DFT results

When an In interstitial in In2BaSe4 (space group Fddd, No. 70) is calculated with r2SCAN+rVV10 with HSE06 band edges (remark: further charges may be stable), the (+/3+) charge transition level above the VBM is 0.28 eV and the (+/3+) charge transition level below the CBM is 2.39 eV.
We ran HSE06 hybrid DFT on Mg2Ge2As3P (30-1) (space group C2, No. 5) (outermost layer Mg2Ge2As3P, subsurface Mg2Ge2As3P, from the bulk band edges) and found that its E_vac − E_VBM is 5.53 eV.
We ran HSE06 hybrid DFT on interstitial H in CdZnSe2 (space group Cm) and found that its (−/+) charge transition level above the VBM is 1.57 eV and its (−/+) charge transition level below the CBM is 0.27 eV.
We ran HSE06 hybrid DFT on Cd-site Na adjacent to Cd-site Na in sphalerite-type cadmium telluride (remark: a lower state of Na_Cd–Na_Cd(0) may be missing) and found that its (2−/0) charge transition level above the VBM is 0.61 eV and its (2−/0) charge transition level below the CBM is 0.90 eV.
When H vacancy in C12H10Cl2CsN2O4 (space group P-1) (site 2i at 0.12 0.62 0.37, in equilibrium with the phases into which the crystal would decompose) is calculated with r2SCAN+rVV10 with HSE06 band edges, the defect formation energy with E_F halfway between the VBM and CBM is 1.55 eV.
When C on N's site in Ba4MgSi2N6 (space group Fddd) (site 16f at 0.12 0.51 0.12) is calculated with r2SCAN with HSE06 band edges, the ZPL (e⁻ capture at q = 0) is 1.35 eV, the E_rel (e⁻ capture at q = 0) is 0.52 eV, the ⟨ħω⟩ (e⁻ capture, initial q = 0) is 60 meV, the lower-bound Huang-Rhys factor for capture of an electron by the defect with charge 0 is 8.7, the classical barrier for nonradiative electron capture in the 0 charge state is 0.33 eV and the luminescence peak if a centre of charge 0 captures an electron radiatively is 0.83 eV.
We ran r2SCAN meta-GGA on Bi2Ni3S2 (111) (space group C2/m, No. 12) (outermost layer Ni, subsurface S and, on the other side, outermost layer S, subsurface Ni) and found that its average surface energy is 0.61 J/m2 and its azimuthally averaged mean surface stress (tensile > 0) is 0.9 N/m.
When Ga2Sr3P4 (110) (space group C2/c, No. 15) (outermost layer GaP, subsurface Sr, from the bulk band edges) is calculated with r2SCAN meta-GGA, the E_vac − E_VBM is 3.73 eV.
We ran DD-RSH-CAM on Zn on the S site in ZnMg2S3 (space group Cc, No. 9) (Wyckoff position 4a (0.38, 0.08, 0.13)) (remark: further charges may be stable) and found that its (−/0) charge transition level above the VBM is 4.26 eV, its (−/0) charge transition level below the CBM is 0.79 eV, its (2−/−) charge transition level above the VBM is 5.00 eV and its (2−/−) charge transition level below the CBM is 0.05 eV.
We ran r2SCAN with HSE06 band edges on a F monovacancy in SrCF (space group C2/m, No. 12) and found that its (0/+) charge transition level above the VBM is 3.92 eV and its (0/+) charge transition level below the CBM is 1.10 eV.
When S-site Sn in 2H-tungsten disulphide (growth conditions most conducive to defect formation) is calculated with r2SCAN+rVV10 with HSE06 band edges, the defect formation energy with E_F halfway between the VBM and CBM is 2.24 eV.
We ran r2SCAN+rVV10 on TaBS (space group P-3m1, No. 164) and found that its NN B–B separation is 1.85 angstrom, its minimum Ta–B interatomic distance is 2.42 angstrom and its minimum Ta–S interatomic distance is 2.46 angstrom.